Calculated properties

Task: estimate the r2SCAN+SOC result for Si at the Ge position in AuLaSrGe (space group F-43m, No. 216) (1/8 substitution).
Answer: density of states within about 0.4 eV of the Fermi energy 0.294 states/eV per atom

Task: estimate the r2SCAN meta-GGA result for Pd3Cu2 (space group C2/m).
Answer: density of states within about 0.4 eV of the Fermi energy 0.845 states/eV per atom

Task: estimate the r2SCAN+rVV10 result for a neutral W monovacancy (site 1 of 4) in W11V5 (space group P4/mmm, No. 123) (periodic cell with 32 atoms).
Answer: density of states within about 0.4 eV of the Fermi energy 0.631 states/eV per atom

Task: estimate the rev-vdW-DF2 result for Mo at the Ta position in Cu2Pt9Ta (space group P4/mmm, No. 123) (1/4 substitution).
Answer: density of states within about 0.4 eV of the Fermi energy 0.900 states/eV per atom

Task: estimate the HSE06 hybrid DFT result for a neutral P monovacancy (site 1 of 7) in Mo2W2Ta3P7 (space group P3m1, No. 156) (periodic cell with 42 atoms).
Answer: density of states within about 0.4 eV of the Fermi energy 0.336 states/eV per atom

Q: What does r2SCAN meta-GGA give for a neutral Ge monovacancy in RhPdCaGe2 (space group I-4m2, No. 119) (periodic cell with 25 atoms)?
A: The density of states within about 0.4 eV of the Fermi energy is 0.501 states/eV per atom.

Q: What does HSE12s give for a neutral Ba monovacancy (site 1 of 2) in MoTi2Ba3O9 (space group P-3m1, No. 164) (periodic cell with 30 atoms)?
A: The density of states within about 0.4 eV of the Fermi energy is 0.233 states/eV per atom.

Task: estimate the HISS result for Mg3ZnAl3Ge2 (space group P31m).
Answer: density of states within about 0.4 eV of the Fermi energy 0.218 states/eV per atom